r²SCAN run on Sr2Ir4Sn3Ge (space group P-4m2), 119Sn Mössbauer spectrum finished: mean isomer shift against CaSnO3 or SnO2 = 1.58 mm/s
r²SCAN run on Mo4AlGeC2 (space group P-6m2, no. 187) finished: plasma frequency = 4.68 eV, rms Fermi velocity = 4.55 ×10⁵ m/s, resistivity times mean free path = 11.1 ×10⁻¹⁶ Ω m², lowest plasma frequency = 1.95 eV, highest plasma frequency = 5.57 eV, resistivity times mean free path along best axis = 8.08 ×10⁻¹⁶ Ω m²
r2SCAN+rVV10 run on C14H18Cl4MoN2 (space group C2/m) finished: magnetisation = 0.057 T
r²SCAN run on K2Pb3F8 (space group C2/m) finished: formation energy = -2.6 eV/atom
r²SCAN run on MnPtZn (space group Imm2, no. 44) finished: field gradient Vzz (Mn) = 1.62 ×10²¹ V/m², field gradient's asymmetry (Mn) = 0.28, quadrupole coupling size (Mn) = 12.9 MHz, highest NQR line (Mn) = 3.82 MHz, field gradient Vzz (Zn) = 2.81 ×10²¹ V/m², field gradient's asymmetry (Zn) = 0.63
r²SCAN run on KHg2F7 (space group Cmmm) finished: magnetic moment = 0.1 μB/atom
r²SCAN run on SrCa2Ag4 (space group Immm, no. 71) finished: quadrupole coupling size (Ca) = 0.408 MHz, highest NQR line (Ca) = 0.085 MHz
r²SCAN run on Zr6VIr5 (space group Cmmm, no. 65) finished: magnetic moment = 0.0 μB/atom
r²SCAN run on Li2SrSiS4 (space group I-42m) finished: mean Bader basin volume (Li) = 3.8 Å³, mean Bader basin volume (Sr) = 19.1 Å³, mean Bader basin volume (Si) = 5.5 Å³, mean Bader basin volume (S) = 32.9 Å³
r²SCAN run on Er2S3 (space group Pnma, no. 62) finished: electron density of states mass = 0.45 m_e, effective density of conduction states at 300 K = 7.6e+18 per cm³, distance to the next conduction band = 0.91 eV, hole mass = 0.74 m_e, hole density of states mass = 0.82 m_e, effective density of valence states at 300 K = 1.8e+19 per cm³
r²SCAN run on Ag2AuBi (space group Cmcm) finished: interband ε2 (3 eV) = 11, interband ε2 (5 eV) = 4.6
r2SCAN+rVV10 run on Cs2AgNpI6 (space group P-3m1, no. 164) finished: computed least direct gap = 1.87 eV, computed band gap with spin-orbit coupling = 1.79 eV
r2SCAN+rVV10 run on C5H6N3Br (space group P-1, no. 2) finished: electron mass (at 17° from [1−11]) = 2.3 m_e, electron mass (at 2° from [110]) = 3.5 m_e, electron mass (at 28° from [10−1]) = 9.2 m_e
r²SCAN run on IrPdGa2 (space group P4/mmm) finished: wavelength (dip in reflectance) = 700 nm, reflectance (dip in reflectance) = 47 %
r2SCAN+rVV10 run on C13H10ClN3OS (space group P-1, no. 2) finished: formation energy = -0.1 eV/atom
r²SCAN run on Ni2Pd4P3 (space group Amm2) finished: computed band gap = 0.0 eV